Task: estimate the DFT (r2SCAN) result for a substitutional lithium impurity at the gold site (LiAu) (next to 6 Ga and 3 Sc) in ScAuGa intermetallic (P31m) (1 in every 9 substituted).
Answer: substitution energy E$_{sub}$ 1.00 eV

Q: What does r²SCAN+D3(BJ) give for B substituting for C (next to 3 Ta and 3 Zr) in Zr2Ta2WC5 (C2/m) (1 in 15)?
A: The substitution energy E$_{sub}$ is 0.62 eV.

Q: What does DFT (r2SCAN) give for a substitutional silver impurity at the cadmium site (AgCd) (site 2 of 2) in cadmium zinc sulfide (CdZn$_{2}$S$_{3}$) (Cm) (1 in every 6 substituted)?
A: The substitution energy E$_{sub}$ is 2.15 eV.

Q: What does hybrid DFT (HSE06) give for a substitutional rhodium impurity at the germanium site (RhGe) in GeBi$_{2}$Te$_{4}$ (R-3m) (1 in every 4 substituted) (remark: doubtful: it includes the strain energy of another functional's geometry)?
A: The substitution energy E$_{sub}$ is 0.01 eV.

Q: What does r²SCAN+rVV10 give for a substitutional chlorine impurity at the sulfur site (ClS) (site 7 of 8) in titanium tin sulfide (TiSn$_{3}$S$_{8}$) (P3m1) (1 in every 24 substituted)?
A: The substitution energy E$_{sub}$ is -0.04 eV.

Q: What does DFT (PBEsol) give for a substitutional silicon impurity at the aluminum site (SiAl) (site 5 of 5) in TiNiAl$_{5}$ intermetallic (R3m) (1 in every 20 substituted)?
A: The substitution energy E$_{sub}$ is -0.11 eV.

Q: What does WC give for P substituting for Se in wurtzite MgSe (P63mc) (1 in 24) (remark: doubtful: it includes the strain energy of another functional's geometry)?
A: The substitution energy E$_{sub}$ is 3.10 eV.

Task: estimate the MACE-MPA-0+D3(BJ) (machine-learned potential) result for B substituting for P in TaP (I41md) (1 in 18).
Answer: substitution energy E$_{sub}$ 1.82 eV